[HSE06 hybrid DFT] Ni2In-type CaH2 (P63/mmc): calculated smallest direct gap = 3.42 eV
[HSE06 hybrid DFT] CaMgP2Se6 (R3): calculated smallest direct gap = 3.08 eV
[HSE06 hybrid DFT] Cs₂RbYF₆ (Fm3̄m, #225): calculated smallest direct gap = 8.44 eV
[HSE06 hybrid DFT] Ba₃Se₂Cl₂ (R3̄m, #166): calculated smallest direct gap = 3.82 eV
[HSE06 hybrid DFT] Hg4MnTe5 (I-4): calculated smallest direct gap = 0.70 eV
[HSE06 hybrid DFT] Ga₂SeS (P6₃mc, #186): calculated smallest direct gap = 2.25 eV
[HSE06 hybrid DFT] RbPdAuS₂ (C2/m, #12): calculated smallest direct gap = 2.48 eV
[HSE06 hybrid DFT] TlMo₃O₈ (P3̄m1, #164): calculated smallest direct gap = 2.06 eV